First-principles data

formula & space group & system & functional & remark & result \\
\hline
KTlCl$_2$ & Fm$\bar{3}$m & (1 1 0) surface, 10.6 Å slab & PBEsol & - & surface energy σ 0.17 J/m2 \\
RbTlS5 & Cm & Cl substituting for S (site 3 of 3), 1 in 20 & LAK & doubtful: it includes the strain energy of another functional's geometry & substitution energy E$_{sub}$ 0.12 eV \\